{"compound": "Bi2 F4 O1", "space_group": "C2/c", "method": "r2SCAN+rVV10", "vibrational contribution to the free energy at 50 K [meV atom⁻¹]": 42, "vibrational contribution to the free energy at 100 K [meV atom⁻¹]": 39, "vibrational contribution to the free energy at 200 K [meV atom⁻¹]": 23, "vibrational contribution to the free energy at 298 K [meV atom⁻¹]": -3, "vibrational contribution to the free energy at 600 K [meV atom⁻¹]": -121, "vibrational contribution to the free energy at 1000 K [meV atom⁻¹]": -337}
{"compound": "BaY3(BO3)4", "space_group": "R32", "method": "r2SCAN", "vibrational contribution to the free energy at 50 K [meV atom⁻¹]": 86, "vibrational contribution to the free energy at 100 K [meV atom⁻¹]": 84, "vibrational contribution to the free energy at 200 K [meV atom⁻¹]": 74, "vibrational contribution to the free energy at 298 K [meV atom⁻¹]": 57, "vibrational contribution to the free energy at 600 K [meV atom⁻¹]": -27, "vibrational contribution to the free energy at 1000 K [meV atom⁻¹]": -191}
{"compound": "Ba1 Ga4 O7", "space_group": "Pmn2₁", "method": "r2SCAN", "vibrational contribution to the free energy at 50 K [meV atom⁻¹]": 66, "vibrational contribution to the free energy at 100 K [meV atom⁻¹]": 63, "vibrational contribution to the free energy at 200 K [meV atom⁻¹]": 51, "vibrational contribution to the free energy at 298 K [meV atom⁻¹]": 32, "vibrational contribution to the free energy at 600 K [meV atom⁻¹]": -64, "vibrational contribution to the free energy at 1000 K [meV atom⁻¹]": -245}
{"compound": "monoclinic Sr₂ScSbO₆", "method": "r2SCAN", "vibrational contribution to the free energy at 50 K [meV atom⁻¹]": 60, "vibrational contribution to the free energy at 100 K [meV atom⁻¹]": 59, "vibrational contribution to the free energy at 200 K [meV atom⁻¹]": 48, "vibrational contribution to the free energy at 298 K [meV atom⁻¹]": 30, "vibrational contribution to the free energy at 600 K [meV atom⁻¹]": -63, "vibrational contribution to the free energy at 1000 K [meV atom⁻¹]": -243}
{"compound": "BaPdRhO6", "space_group": "P312", "method": "r2SCAN", "vibrational contribution to the free energy at 50 K [meV atom⁻¹]": 65, "vibrational contribution to the free energy at 100 K [meV atom⁻¹]": 62, "vibrational contribution to the free energy at 200 K [meV atom⁻¹]": 52, "vibrational contribution to the free energy at 298 K [meV atom⁻¹]": 33, "vibrational contribution to the free energy at 600 K [meV atom⁻¹]": -58, "vibrational contribution to the free energy at 1000 K [meV atom⁻¹]": -235}
{"compound": "Mg2 O6 Ta1 V1", "space_group": "R3", "method": "r2SCAN+U", "vibrational contribution to the free energy at 50 K [meV atom⁻¹]": 70, "vibrational contribution to the free energy at 100 K [meV atom⁻¹]": 69, "vibrational contribution to the free energy at 200 K [meV atom⁻¹]": 63, "vibrational contribution to the free energy at 298 K [meV atom⁻¹]": 49, "vibrational contribution to the free energy at 600 K [meV atom⁻¹]": -28, "vibrational contribution to the free energy at 1000 K [meV atom⁻¹]": -186}
{"compound": "α-AgSbS₂", "space_group": "C2/c", "method": "r2SCAN", "vibrational contribution to the free energy at 50 K [meV atom⁻¹]": 28, "vibrational contribution to the free energy at 100 K [meV atom⁻¹]": 21, "vibrational contribution to the free energy at 200 K [meV atom⁻¹]": -4, "vibrational contribution to the free energy at 298 K [meV atom⁻¹]": -40, "vibrational contribution to the free energy at 600 K [meV atom⁻¹]": -193, "vibrational contribution to the free energy at 1000 K [meV atom⁻¹]": -455}
{"compound": "Bi1 Cd1 I1 Se2", "space_group": "C2/m", "method": "r2SCAN+rVV10", "vibrational contribution to the free energy at 50 K [meV atom⁻¹]": 17, "vibrational contribution to the free energy at 100 K [meV atom⁻¹]": 8, "vibrational contribution to the free energy at 200 K [meV atom⁻¹]": -23, "vibrational contribution to the free energy at 298 K [meV atom⁻¹]": -67, "vibrational contribution to the free energy at 600 K [meV atom⁻¹]": -244, "vibrational contribution to the free energy at 1000 K [meV atom⁻¹]": -540}
{"compound": "BaNiSn3", "space_group": "I4mm", "method": "r2SCAN", "vibrational contribution to the free energy at 50 K [meV atom⁻¹]": 20, "vibrational contribution to the free energy at 100 K [meV atom⁻¹]": 14, "vibrational contribution to the free energy at 200 K [meV atom⁻¹]": -13, "vibrational contribution to the free energy at 298 K [meV atom⁻¹]": -52, "vibrational contribution to the free energy at 600 K [meV atom⁻¹]": -214, "vibrational contribution to the free energy at 1000 K [meV atom⁻¹]": -490}
{"compound": "Fe1 N3 Sr3", "space_group": "P6₃/m", "method": "r2SCAN", "vibrational contribution to the free energy at 50 K [meV atom⁻¹]": 50, "vibrational contribution to the free energy at 100 K [meV atom⁻¹]": 47, "vibrational contribution to the free energy at 200 K [meV atom⁻¹]": 33, "vibrational contribution to the free energy at 298 K [meV atom⁻¹]": 9, "vibrational contribution to the free energy at 600 K [meV atom⁻¹]": -101, "vibrational contribution to the free energy at 1000 K [meV atom⁻¹]": -305}
{"compound": "ordered CdSn₀.₅Si₀.₅P₂", "space_group": "I4̄", "method": "r2SCAN", "vibrational contribution to the free energy at 50 K [meV atom⁻¹]": 42, "vibrational contribution to the free energy at 100 K [meV atom⁻¹]": 39, "vibrational contribution to the free energy at 200 K [meV atom⁻¹]": 22, "vibrational contribution to the free energy at 298 K [meV atom⁻¹]": -4, "vibrational contribution to the free energy at 600 K [meV atom⁻¹]": -125, "vibrational contribution to the free energy at 1000 K [meV atom⁻¹]": -343}
{"compound": "Cs1 Fe1 S2", "space_group": "Immm", "method": "r2SCAN+rVV10", "vibrational contribution to the free energy at 50 K [meV atom⁻¹]": 32, "vibrational contribution to the free energy at 100 K [meV atom⁻¹]": 26, "vibrational contribution to the free energy at 200 K [meV atom⁻¹]": 3, "vibrational contribution to the free energy at 298 K [meV atom⁻¹]": -31, "vibrational contribution to the free energy at 600 K [meV atom⁻¹]": -176, "vibrational contribution to the free energy at 1000 K [meV atom⁻¹]": -427}
{"compound": "LN-type ZnTiO₃", "method": "r2SCAN", "vibrational contribution to the free energy at 50 K [meV atom⁻¹]": 66, "vibrational contribution to the free energy at 100 K [meV atom⁻¹]": 65, "vibrational contribution to the free energy at 200 K [meV atom⁻¹]": 56, "vibrational contribution to the free energy at 298 K [meV atom⁻¹]": 41, "vibrational contribution to the free energy at 600 K [meV atom⁻¹]": -44, "vibrational contribution to the free energy at 1000 K [meV atom⁻¹]": -211}
{"compound": "O12 Re1 Tm6", "space_group": "R3̄", "method": "r2SCAN", "vibrational contribution to the free energy at 50 K [meV atom⁻¹]": 61, "vibrational contribution to the free energy at 100 K [meV atom⁻¹]": 58, "vibrational contribution to the free energy at 200 K [meV atom⁻¹]": 48, "vibrational contribution to the free energy at 298 K [meV atom⁻¹]": 29, "vibrational contribution to the free energy at 600 K [meV atom⁻¹]": -66, "vibrational contribution to the free energy at 1000 K [meV atom⁻¹]": -248}
{"compound": "As2 F16 Mg1 Xe2", "space_group": "Pbam", "method": "r2SCAN+rVV10", "vibrational contribution to the free energy at 50 K [meV atom⁻¹]": 57, "vibrational contribution to the free energy at 100 K [meV atom⁻¹]": 53, "vibrational contribution to the free energy at 200 K [meV atom⁻¹]": 38, "vibrational contribution to the free energy at 298 K [meV atom⁻¹]": 15, "vibrational contribution to the free energy at 600 K [meV atom⁻¹]": -94, "vibrational contribution to the free energy at 1000 K [meV atom⁻¹]": -294}
{"compound": "La6PtO12", "space_group": "R-3", "method": "r2SCAN", "vibrational contribution to the free energy at 50 K [meV atom⁻¹]": 51, "vibrational contribution to the free energy at 100 K [meV atom⁻¹]": 49, "vibrational contribution to the free energy at 200 K [meV atom⁻¹]": 36, "vibrational contribution to the free energy at 298 K [meV atom⁻¹]": 15, "vibrational contribution to the free energy at 600 K [meV atom⁻¹]": -88, "vibrational contribution to the free energy at 1000 K [meV atom⁻¹]": -283}
{"compound": "LiGaGe-type LiZnSb", "method": "r2SCAN", "vibrational contribution to the free energy at 50 K [meV atom⁻¹]": 27, "vibrational contribution to the free energy at 100 K [meV atom⁻¹]": 23, "vibrational contribution to the free energy at 200 K [meV atom⁻¹]": 2, "vibrational contribution to the free energy at 298 K [meV atom⁻¹]": -31, "vibrational contribution to the free energy at 600 K [meV atom⁻¹]": -174, "vibrational contribution to the free energy at 1000 K [meV atom⁻¹]": -422}
{"compound": "Ga1 Mo1 O4", "space_group": "I4₁md", "method": "r2SCAN+U", "vibrational contribution to the free energy at 50 K [meV atom⁻¹]": 73, "vibrational contribution to the free energy at 100 K [meV atom⁻¹]": 72, "vibrational contribution to the free energy at 200 K [meV atom⁻¹]": 65, "vibrational contribution to the free energy at 298 K [meV atom⁻¹]": 52, "vibrational contribution to the free energy at 600 K [meV atom⁻¹]": -25, "vibrational contribution to the free energy at 1000 K [meV atom⁻¹]": -181}
{"compound": "Pd2 Si2 Th1", "space_group": "I4/mmm", "method": "r2SCAN", "vibrational contribution to the free energy at 50 K [meV atom⁻¹]": 33, "vibrational contribution to the free energy at 100 K [meV atom⁻¹]": 28, "vibrational contribution to the free energy at 200 K [meV atom⁻¹]": 9, "vibrational contribution to the free energy at 298 K [meV atom⁻¹]": -21, "vibrational contribution to the free energy at 600 K [meV atom⁻¹]": -157, "vibrational contribution to the free energy at 1000 K [meV atom⁻¹]": -395}
{"compound": "tiemannite (HgSe)", "method": "r2SCAN+rVV10", "vibrational contribution to the free energy at 50 K [meV atom⁻¹]": 15, "vibrational contribution to the free energy at 100 K [meV atom⁻¹]": 4, "vibrational contribution to the free energy at 200 K [meV atom⁻¹]": -33, "vibrational contribution to the free energy at 298 K [meV atom⁻¹]": -82, "vibrational contribution to the free energy at 600 K [meV atom⁻¹]": -274, "vibrational contribution to the free energy at 1000 K [meV atom⁻¹]": -590}
{"compound": "Fe1 O1", "space_group": "C2/c", "method": "r2SCAN+U", "vibrational contribution to the free energy at 50 K [meV atom⁻¹]": 53, "vibrational contribution to the free energy at 100 K [meV atom⁻¹]": 52, "vibrational contribution to the free energy at 200 K [meV atom⁻¹]": 42, "vibrational contribution to the free energy at 298 K [meV atom⁻¹]": 24, "vibrational contribution to the free energy at 600 K [meV atom⁻¹]": -72, "vibrational contribution to the free energy at 1000 K [meV atom⁻¹]": -256}
{"compound": "BaBr2F8", "space_group": "I-4", "method": "r2SCAN", "vibrational contribution to the free energy at 50 K [meV atom⁻¹]": 40, "vibrational contribution to the free energy at 100 K [meV atom⁻¹]": 36, "vibrational contribution to the free energy at 200 K [meV atom⁻¹]": 16, "vibrational contribution to the free energy at 298 K [meV atom⁻¹]": -13, "vibrational contribution to the free energy at 600 K [meV atom⁻¹]": -143, "vibrational contribution to the free energy at 1000 K [meV atom⁻¹]": -373}
{"compound": "BiAlO3", "space_group": "R-3", "method": "r2SCAN+rVV10", "vibrational contribution to the free energy at 50 K [meV atom⁻¹]": 73, "vibrational contribution to the free energy at 100 K [meV atom⁻¹]": 71, "vibrational contribution to the free energy at 200 K [meV atom⁻¹]": 62, "vibrational contribution to the free energy at 298 K [meV atom⁻¹]": 46, "vibrational contribution to the free energy at 600 K [meV atom⁻¹]": -37, "vibrational contribution to the free energy at 1000 K [meV atom⁻¹]": -202}
{"compound": "SrMnSi2O6", "space_group": "C2/c", "method": "r2SCAN+U", "vibrational contribution to the free energy at 50 K [meV atom⁻¹]": 82, "vibrational contribution to the free energy at 100 K [meV atom⁻¹]": 81, "vibrational contribution to the free energy at 200 K [meV atom⁻¹]": 73, "vibrational contribution to the free energy at 298 K [meV atom⁻¹]": 59, "vibrational contribution to the free energy at 600 K [meV atom⁻¹]": -19, "vibrational contribution to the free energy at 1000 K [meV atom⁻¹]": -174}